* SiHMe3 adsorbed on hydroxylated rutile SnO2(110), with 4.7 terminal OH and 4.7 bridging OH per nm², coverage 0.78 per nm², intact: r2SCAN+rVV10 (remark: at best metastable, as a reacted form is lower in r2SCAN+rVV10) closest nonbonded contact between adsorbate C and surface H 2.63 Å
* benzene adsorbed on Si(111), with one H on each top Si atom, intact molecule, surface coverage 0.87 nm^-2: r2SCAN+rVV10 closest nonbonded contact between adsorbate C and surface H 2.75 Å
* CF2 on the hydrogen-terminated diamond (111) surface (one H per top-layer C atom), intact molecule, surface coverage 1.14 nm^-2: r2SCAN+rVV10 closest nonbonded contact between adsorbate C and surface H 2.34 Å, largest Δr(C–F) upon adsorption 0.004 Å